HSE06 predicts that a freestanding sheet of As2SeS2 has a calculated smallest direct gap of 3.166 eV.
PBEsol predicts that Al2GaSbAs2 (Immm) (at 2 GPa) has an average DOS within approximately ±0.2 eV of the Fermi level of 0.385 states/eV per atom.
PBE gives YGa2N3 (P-3m1) a lowest zone-center optical phonon frequency (negative if imaginary) of -170.8 cm⁻¹.
PBEsol predicts that HfVNb2Si8 (Imm2) has an average DOS within approximately ±0.4 eV of the Fermi level of 0.450 states/eV per atom.